At the LDA level, rhombohedral BiAu3Na2RbSb in R3m, no. 160 shows a ΔE_mix vs. R-3m RbNa2Au3Bi2 and R-3m RbNa2Au3Sb2 of 1.544 meV atom⁻¹.